amorphous InGaZnO4 cooled from the melt at 3 K/ps, Zn atom (bonded to 4 O; 3.75 Å from the defect) at an O vacancy (charge +2; the missing O was bonded to 2 In and 1 Ga; nearest metals In at 2.5 Å, In at 2.6 Å, Ga at 2.6 Å, Ga at 3.2 Å and Zn at 3.2 Å) by r²SCAN (remark: such values missed their lab check; a learned potential made the glass) → ⁶⁷Zn quadrupole coupling C_Q (eQV_zz/h) 18.3 MHz, EFG asymmetry parameter η 0.68